DFT results

Q: What does harmonic transition-state theory on RPBE//rev-vdW-DF2 give for the reaction IrF6* → IrF5* + F* on Si-terminated IrSi(011) (axes b < a < c) precovered with 3.8 N(CH3)2 per nm² (in-plane cell area 1.57 nm²) (remark: the layer rearranges into a higher form than its reference, and a lower one may exist; any barrier to entering the layer is left out; may be too fast, as any rise to the separated fragments isn't counted)?
A: The base-10 logarithm of the reaction probability per incident gas molecule at 300 °C, if not blocked by the layer is 0.0.

Q: What does r²SCAN on HSE06 geometries give for the (O(N)–S(N)) defect complex in wurtzite AlN (P63mc) (charge +1, spin 1/2, about C1 symmetry, nucleus: N with 4 Al at 1.86 to 1.89 Å, 3.29 Å from the atom with the most spin) (remark: this charge is never the stable one)?
A: The ¹⁴N nuclear quadrupole coupling constant is -0.21 MHz and the N↑ − N↓ in the atom's Voronoi cell is 0.066 electrons.

Q: What does PBEsol ΔSCF on HSE06 geometries give for a Si atom (bonded to 4 O at 1.59 to 1.83 Å; 2.3 Å from the defect's centre; 2.2 Å into the amorphous SiO2 from the interface) at an O vacancy (charge +2; 3.1 Å into the amorphous SiO2 from the interface) in a stack of Al2O3 on SiO2 (both amorphous) (remark: atoms' shifts narrowly missed their lab check; one small model of the interface; atoms move off their sites; the frozen core made Si's shifts 12% too large in test molecules; not converged with the cell's size)?
A: The Si 2p binding energy shift relative to the average inside the defect-free amorphous SiO2 is 1.80 eV and the initial-state part of ΔEB(Si 2p) w.r.t. the mean EB of interior sites in amorphous SiO2 with the defect absent is 1.95 eV.

Q: What does r²SCAN+rVV10 give for the band of the bend of OH bonded to Si (one mode per cell) at the reacting site before the step Mg-O-H* + Hf(NMe2)4 → Mg-O-Hf(NMe2)3* + HNMe2 (earlier: MgCp2 binds at O-H and loses Cp as CpH, then H2O replaces the grafted group's Cp with OH, releasing CpH) on α-cristobalite SiO2(101) slab bearing 4.9 single silanols (≡Si-OH) per square nanometer of surface (in-plane cell area of 1.6 nm²) (remark: other bonds also changed, which the equation doesn't show)?
A: The assigned motion's contribution to the vibrational band is 69 %.

Q: What does DD-PBE0 on HSE06 geometries give for Fe on Zr's site in monoclinic ZrO2 (P21/c) (charge -2, spin 2, about C1 symmetry, nucleus: Zr with 7 O at 1.96 to 2.34 Å, 3.87 Å from the atom with the most spin) (remark: not checked against measurements)?
A: The ⁹¹Zr nuclear quadrupole coupling constant (NQCC) is -21.7 MHz.

Task: estimate the PBEsol on r²SCAN geometries result for Pt diffusion by exchange with a vacancy in NiSi (Pnma) (Pt on an Si site next to an Si vacancy, the lowest-energy complex having Pt shifted to Ni's site, axis order b < a < c) (remark: not checked against measurements; may not be converged with the cell's size; the host rearranges differently round the pair and the lone vacancy).
Answer: binding energy of the solute–vacancy pair (positive values mean binding) 0.56 eV

Task: estimate the LAK on r²SCAN geometries result for an O atom (bonded to 2 Ga and 2 Zn; 3.79 Å from the defect) at an O vacancy holding one H (charge -1; as H on metal; the missing O was bonded to 1 In, 1 Ga and 2 Zn; nearest metals Zn at 1.6 Å, Zn at 1.8 Å, Ga at 2.2 Å, In at 2.3 Å and Zn at 2.6 Å) in In-Ga-Zn oxide (amorphous, 1:3:6 metal atomic ratio) (remark: such values missed their lab check; a learned potential made the glass; it may ionize in a larger cell; metals trap two of the electrons, and in HSE06 such forms are almost never as stable as charge +1).
Answer: NQCC C_Q for ¹⁷O 4.16 MHz

Q: What does DD-r²SCAN give for N on O's site next to Ta on Hf's site in monoclinic HfO2 (P21/c) (on the O site with 4 Hf neighbours at a mean 2.20 Å, net spin 0 μB at charge 0 and 1 μB at charge -1) (remark: such values missed their lab check)?
A: The vertical emission energy for recombination of a conduction band electron with the defect in charge state 0 is 0.25 eV and the E_opt (vertical), electron photoionization to the conduction band from charge -1 is 2.02 eV.